Formula	Case	Theory	Remark	Result
reduced-density amorphous InGaZnO4 (ρ = 5.24 g cm⁻³)	In atom (with a share of the trapped electrons; neighbours O at 2.08, 2.12 and 2.15 Å; nearest metal In at 2.96 Å; 5.43 Å from the defect) at interstitial H (charge -1; as a hydroxyl; nearest metals Ga at 2.5 Å, In at 2.6 Å, Zn at 2.8 Å, In at 3.0 Å and In at 3.1 Å)	LAK ΔSCF on r²SCAN geometries	not checked against measurements; a learned potential made the glass; metals trap two of the electrons, and in HSE06 such forms are almost never as stable as charge +1; without the cell's charged background, about 0.2 eV higher per unit of positive charge	XPS chemical shift ΔE_b of the In 3d level relative to its mean in the defect-free film -0.56 eV
amorphous In-Ga-Zn-O (In:Ga:Zn = 10:1:1)	random atom, pristine	r²SCAN ΔSCF	not checked against measurements; a learned potential made the glass	mean In 3d binding energy of 8 sites minus that of all In atoms in the defect-free film 0.05 eV; minimum ΔE_B(In 3d) over 8 sites, referenced to the mean for In in the defect-free film -0.15 eV; E_b(In 3d, highest of 8 sites) − E_b(In 3d, defect-free film mean) 0.32 eV; 1-standard-deviation spread of the In 3d XPS chemical shift over 8 sites 0.18 eV; mean In 3d core-level binding-energy shift over the 4 sites bonded to 5 O (relative to the In mean in the defect-free film) 0.13 eV; mean In 3d core-level binding-energy shift over the 4 sites bonded to 6 O (relative to the In mean in the defect-free film) -0.02 eV
amorphous In-Ga-Zn-O (In:Ga:Zn = 3:1:2)	In atom (neighbours O at 2.11, 2.12, 2.12, 2.19, 2.30 and 2.33 Å; nearest metal Zn at 3.17 Å), defect-free quenched configuration #3	LAK ΔSCF on r²SCAN geometries	not checked against measurements; a learned potential made the glass	XPS chemical shift ΔE_b of the In 3d level relative to its mean in the defect-free film -0.32 eV
In2O3 with an amorphous structure	In atom (neighbours O at 2.09, 2.12, 2.20 and 2.20 Å; H at 1.73 Å; nearest metal In at 3.07 Å; 1.73 Å from the defect) at interstitial H (charge -1; as H on metal; nearest metals In at 1.7 Å, In at 2.0 Å, In at 3.0 Å, In at 3.1 Å and In at 3.1 Å)	LAK ΔSCF on r²SCAN geometries	not checked against measurements; a learned potential made the glass; usually not the lowest form at this charge; includes a lasting rearrangement of the glass; without the cell's charged background, about 0.2 eV higher per unit of positive charge	XPS chemical shift ΔE_b of the In 3d level relative to its mean in the defect-free film 0.20 eV